According to rev-vdW-DF2, chd adsorbed on Ru(0001) precovered with 9.8 O per nm² (1.02 nm² cell, chd: 1,3-cyclohexadiene) (remark: the layer rearranges into a higher form than its reference, and a lower one may exist) has a d_min(C–Ru), adsorbate C to surface Ru of 2.20 Å and a maximum C-C bond length within the adsorbate of 1.54 Å.